| compound | space group | method | remark | energy of mixing from Ti3Co4Ag and Nb3Co4Ag in the R-3m structure [meV/atom] |
|---|---|---|---|---|
| monoclinic TiNb2Co4Ag intermetallic | C2/m | r2SCAN meta-GGA | doubtful | -36.36 |